First-principles data

When HfSnS3 (R-3) is calculated with HSE06, the calculated band gap is 1.06 eV.

When KAlTiO4 (Pnn2) is calculated with PBEsol, the formation energy per atom is -2.84 eV/atom.

We ran r2SCAN with independent particles and HSE06's gap, where absorption reaches 1 per μm on Rb2CdO2 (Pbcn) (remark: by direct transitions alone, 0.11 eV above the indirect gap) and found that its photon energy at which the absorption coefficient reaches 1 μm⁻¹ is 2.79 eV.

We ran r2SCAN on Ca1 O4 Rh2 (No. 59) and found that its crystal density is 5.93 g cm⁻³, its formation energy with respect to competing phases is 84 meV atom⁻¹ and its energy of cohesion is 5.05 eV/atom.